When BaGa3Au2 [P-3m1, trigonal] is calculated with PET-OMAD-S (machine-learned potential), the ω_max(Γ) of the simulation cell is 163.0 cm^-1. We ran DFT-PBEsol on the (001) surface of ZrGeO4 [I41/a] (7.9 Å film) and found that its theoretical energy gap is 3.91 eV. When a nanosheet of AsSbCl3I3 is calculated with MS2, the theoretical energy gap is 3.21 eV. We ran DFT-PBE on CaAg2P2 [I4/mmm, tetragonal] and found that its density of states N(E) averaged over approximately E_F ± 0.2 eV is 0.382 states/eV per atom.